First-principles data

## diamond cubic silicon, In at a substitutional site paired with an interstitial Ni atom (In_{Si}–Ni_{i}), global-minimum configuration found for each charge state
DFT-r2SCAN results
acceptor level (-/0) above E_v: 0.38 eV
pressure derivative of the (0/-1) level position above the valence-band maximum: -14 meV/GPa
pressure coefficient of the depth of the (0/-1) charge transition level below the conduction band edge: -3 meV/GPa

## added silver atom in amorphous SiO2 with OH/Si = 1/6, most stable site in each amorphous cell, cell-averaged
PBEsol on r2SCAN geometries results
remark: not checked against measurements; the glass is a bond-switching model
transition level (-/+) above E_v: 3.80 eV

## an extra Mo atom in amorphous CaMgSi2O6, mean over cells' lowest sites
r2SCAN+rVV10 on r2SCAN geometries results
remark: not checked against measurements; a learned potential made the glass
transition level (3+/4+) above E_v: 0.93 eV
transition level (+/3+) above E_v: 2.93 eV
donor level (0/+) above E_v: 3.60 eV

## ordered Mg0.5Zn0.5O [Pmc21], F-on-O substitution (F_{O}), ordered alloy, Wyckoff position 2a, neighbors: 2 Mg + 2 Zn, mean distance 1.98 Å
HSE06 + a hydrogenic model with r2SCAN's band mass results
remark: the host's gap may be too narrow; this method missed its lab check
donor level (0/+) above E_v: 3.78 eV
donor level (0/+) below E_c: 0.08 eV